Simulation summary

At the scalar-relativistic r²SCAN level, an isolated He⁰–Sn⁰ atom pair (lowest-energy state found, ratio of the interatomic potential to the unscreened nuclear repulsion) (remark: not checked against measurements) shows an interatomic screening function at 0.8 Å separation of 0.0310, an interatomic screening function at 0.9 Å separation of 0.0223, an interatomic screening function at 1 Å separation of 0.0158, an interatomic screening function at 1.1 Å separation of 0.0112, an interatomic screening function at 1.2 Å separation of 0.00792 and an interatomic screening function at 1.3 Å separation of 0.00562.
According to scalar-relativistic r²SCAN, an isolated Ca⁰–Ga⁰ atom pair (lowest electronic state found, classical scattering, repulsive part of the potential, Ca projectile on a stationary Ga target, lab-frame energy) (remark: not checked against measurements) has a nuclear stopping cross-section Sn(E) at E = 157 eV of 268 eV Å², a nuclear stopping cross-section Sn(E) at E = 472 eV of 462 eV Å², a nuclear stopping cross-section Sn(E) at E = 1575 eV of 775 eV Å² and a nuclear stopping cross-section Sn(E) at E = 4724 eV of 1160 eV Å².
According to ωB97X-D3(BJ), gaseous MePO3H2⁺ (doublet, cation of: methylphosphonic acid) has a total Hirshfeld charge of the CH3 moiety of 0.21 e, a net atomic charge of phosphorus in the Hirshfeld scheme of 0.62 e, a Hirshfeld charge on each OH group of 0.1 e, a Hirshfeld atomic charge of the O with no bonds to H of -0.04 e, a Hirshfeld spin density on the CH3 group of 0.00 and a P Hirshfeld spin population of 0.04.
According to RPBE//r²SCAN+rVV10, the reaction O-AlBr2* + H → O-AlBr* + HBr (ligand's removal by a hydrogen atom; following O-H* + AlBr3 → O-AlBr2* + HBr; the grafted Al is bonded to one O and one OH of the surface) on low-cristobalite SiO2(101) carrying 4.9 single (Q³) SiOH groups per 100 Å² (lateral cell size 1.63 nm²) (remark: not checked against measurements; no other adsorption site was searched) has a reactant Ead (negative for exothermic adsorption) of 0.09 eV.
According to DFT-r2SCAN, an In-for-Si substitution in cobalt disilicide (CoSi2) [Fm-3m, #225] has an Ω_rel (supercell size: 192 sites) of 11.0 Å³, a nearest defect atom–Co distance of 2.45 Å and a net atomic charge of the In defect atom from Bader analysis of 0.57 e.
At the transition-state theory on ωB97M(2)//PBE0-D3(BJ) level, the gas-phase reaction In(iPr-fmd)3 + NH3 → In(NH2)(iPr-fmd)2 + HiPr-fmd (iPr-fmd: N,N'-diisopropylformamidinato) (remark: not checked against measurements; the saddle lies below the separated products; the barrier from the reactants' complex may be much higher) shows a common logarithm of the pseudo-unimolecular rate constant in s⁻¹ at 200 °C with the co-reactant at 100 Pa of 2.2, a common logarithm of the pseudo-unimolecular rate constant in s⁻¹ at 300 °C with the co-reactant at 100 Pa of 2.4 and a common logarithm of the pseudo-unimolecular rate constant in s⁻¹ at 400 °C with the co-reactant at 100 Pa of 2.6.
At the r²SCAN+rVV10 level, a slab model of the tetragonal HfO2 (101) surface (P42/nmc, free-standing, 10 cation layers) (clean slab, indexed to a 3.6 × 3.6 × 5.2 Å bulk cell) (remark: the same calculation in HSE06 missed its lab check; the k-mesh can miss a band edge) shows an average bulk-referenced IP of the two surfaces of 7.62 eV.
At the ωB97M-V/C-PCM//B3LYP-D4 level, Si nitride Si-N bond cleavage by H2PO4⁻ (Si(NH2)3-NHSiH3 cluster, aqueous phase) (1 M etchant, 3 more waters treated explicitly, associative channel) (remark: this method missed its lab check) shows a ΔGRC relative to isolated reactants (T = 25 °C) of 17.5 kJ/mol, a first transition-state free energy referenced to the reactants at infinite separation (silicon–oxygen bond formation, 25 °C) of 44.9 kJ/mol, a free energy of intermediate 1 (adduct) at 25 °C with respect to the separated reactants of -7.8 kJ/mol, a ΔG(separated reactants → TS2) at 25 °C (H transfer) of 6.4 kJ/mol, a G_rel of intermediate 2 (adduct, 25 °C, reference: reactants at infinite separation) of 8.3 kJ/mol and a free energy at 25 °C of the third activated complex (cleavage of the Si-N bond) with the separated reactants taken as zero of 22.9 kJ/mol.